First-principles data

1. Cd2HgSSe2 (1 0 0) (Imm2), 8.5 Å thick: PBE+D3(BJ) calculated band gap E_g 1.09 eV